| Formula | Symmetry | Case | Theory | Remark | Result |
|---|---|---|---|---|---|
| La4PAsSb2 | P2/m | +1% uniaxial strain along [001], other dimensions held | TM | - | DOS near EF (about ±0.2 eV) 0.124 states/eV per atom |
| HfTaTi₂N₄ | No. 47 | - | PBEsol | - | calculated band gap 0.00 eV |
| EuFeGe₃ | No. 107 | - | N12 | - | E_f -0.51 eV atom⁻¹ |
| SrRhO6I | P312 | - | r²SCAN+D3(BJ)-ATM | - | directional harmonic mean hole mass ⟨1/mh*⟩⁻¹ 3.509 m_0 |
| CuNiGe₃O₈ | No. 8 | (100) biaxial strain, ε∥ = -2.25%, ε⊥ = 0 | HSE06 | doubtful: two programs disagree under PBEsol | net spin moment 0.23 μ_B/atom |
| Zr₂AlO | No. 194 | - | SCAN | doubtful: it includes the strain energy of another functional's geometry | E_f -1.59 eV atom⁻¹ |
| ordered Mg₀.₂₅Cd₀.₇₅F₂ | No. 71 | - | PBEsol | - | wavenumber of the lowest-lying optical phonon at the Brillouin zone centre (negative if imaginary) 35.75 cm^-1; mean clamped-ion dielectric constant 2.495; direction-averaged n(0) 1.579 |
| ScZrRhCu | No. 216 | (001) biaxial strain, ε∥ = +2.25%, ε⊥ = 0 | LDA+SOC | - | DOS near EF (about ±0.2 eV) 0.810 states/eV per atom; average Fermi velocity 3.630 10⁵ m/s |